Computed values

At the r2SCAN+rVV10 level, the added Ni atom (originally bonded to 3 Ni) carrying 2 Cl and 1 NH3 on adatom on Ni(111) (1.30 nm² surface cell) (remark: a state may be metastable) shows a Bader charge of the Ni atom of 0.62 e, a total Bader charge of the ligands of -1.02 e, an outward displacement of the Ni atom of 0.15 Å, a length of the Ni atom's shortest bond to the surface of 2.36 Å and a number of the Ni atom's remaining bonds to the surface of 3.